Simulation summary

Compound; Case; Functional; Remark; Result
O vacancy near the HfO₂/In-terminated InP(001) interface; 2.1 Å into the amorphous HfO2 from interface 1, the upper cation-terminated (001) face of InP against HfO2, at a site bonded to 3 Hf; HSE06; "one site in one model; this method missed its lab check"; A_iso(115In) of the atom with the highest spin population, q = +1 3253.1 MHz
W on Ga's site with added H near the interface of amorphous SiO₂ on amorphous InGaZnO₄ (model 2); 1.8 Å into the amorphous InGaZnO4 from interface 1; HSE06; "one site in one model; the passivant doesn't stay bonded at the defect; this method missed its lab check"; A_iso(115In) of the atom with the highest spin population, q = +3 7386.9 MHz
V_P close to the coherent In₀.₅Ga₀.₅P/GaAs(001) heterointerface, In₀.₅Ga₀.₅P strained to GaAs; 0.7 Å into the In0.5Ga0.5P from interface 1, at a site bonded to 3 Ga + 1 In; HSE06; "one site in one model; this method missed its lab check"; A_iso(115In) of the atom with the highest spin population, q = +2 1398.1 MHz